Computed values

Within rev-vdW-DF2, Al(dmap)(CH3) adsorbed on Al-terminated Ni2Al3(10-11) (dmap: 1-dimethylamino-2-propoxide) is found to have an Al–N bond distance in the adsorbate of 2.10 Å and a r_max(C–N), adsorbate-internal bonds of 1.49 Å.